DFT-r2SCAN gives w-ZnO with 4.17% Sn and 4.17% compensating vacancies on the cation sublattice (zero pressure, single Zn₄₄Sn₂O₄₈ SQS realization, lowest switching path found with all atoms free to move independently, 48 f.u.) (remark: not checked against measurements) a ΔEsw (switching barrier) of 46.9 meV per formula unit.

DFT-r2SCAN gives wurtzite AlN co-doped with Sr (12.5% of cation sites) and Hf (12.5% of cation sites) (zero pressure, single Al₃₆Sr₆Hf₆N₄₈ SQS realization, lowest switching path found with all atoms free to move independently, 48 f.u.) (remark: not checked against measurements) a ΔEsw (switching barrier) of 41.2 meV per formula unit.

DFT-r2SCAN gives the wurtzite polymorph of Al₀.₆₇Sc₀.₃₃N with P substituting for 2.08 of every 100 anions (zero stress, single Al₃₂Sc₁₆PN₄₇ SQS, homogeneous polarization switching via the nonpolar h-BN-like phase) (remark: not checked against measurements) a ΔEsw (switching barrier) of 126.2 meV per formula unit, an end-point energy difference of the switching path (final minus initial) at fixed dopant arrangement of 12.1 meV per formula unit and a spontaneous polarisation along c, taken as half the switched charge of 107.7 μC/cm².

DFT (LDA) predicts that polar orthorhombic ZrO₂ (space group 29) with cation-site Zn at 3.12% and compensating O vacancies on 1.56% of the O sublattice ((001) thin film, +2% epitaxial strain, one Zr₃₁ZnO₆₃ SQS supercell, lowest unconstrained path found for ferroelectric switching of 32 f.u.) (remark: not checked against measurements; the path passes a structure below both polar states) has a ΔEsw (switching barrier) of 15.8 meV per formula unit.

DFT-PBEsol gives wurtzite AlN co-doped with Zn (16.7% of cation sites) and Hf (16.7% of cation sites) ((0001)-oriented film at -1% epitaxial strain, biaxial, one Al₃₂Zn₈Hf₈N₄₈ special quasirandom structure, uniform switching through the hexagonal layered (h-BN-type) phase) (remark: not checked against measurements) a ΔEsw (switching barrier) of 349.6 meV per formula unit, an end-point energy difference of the switching path (final minus initial) at fixed dopant arrangement of -8.0 meV per formula unit and a spontaneous polarisation along c, taken as half the switched charge of 125.5 μC/cm².

HSE06 on r2SCAN+rVV10 geometries gives polar orthorhombic (Pca21) ZrO2 with Ta on 6.25% of the cation sites and N on 3.12% of the anion sites (stress-free, one quasi-random Zr30Ta2O62N2 cell, uniform polarization reversal through the tetragonal structure) (remark: not checked against measurements) a ΔEsw (switching barrier) of 42.2 meV per formula unit.

r2SCAN+rVV10 predicts that wurtzite GaN co-doped with Sr (16.7% of cation sites) and Sn (16.7% of cation sites) (zero pressure, single Ga₃₂Sr₈Sn₈N₄₈ SQS realization, lowest switching path found with all atoms free to move independently, 48 f.u.) (remark: not checked against measurements) has a ΔEsw (switching barrier) of 67.4 meV per formula unit.

r2SCAN+rVV10 gives polar orthorhombic (Pca21) Hf0.5Zr0.5O2 with Mg on 3.12% of the cation sites and compensating vacancies on 1.56% of the O sites ((001) film at +1% biaxial strain, one quasi-random Zr16Hf15MgO63 cell, lowest unconstrained path found for polarization reversal in 32 formula units) (remark: not checked against measurements; the path passes a structure below both polar states; the saddle is unconfirmed) a ΔEsw (switching barrier) of 22.1 meV per formula unit.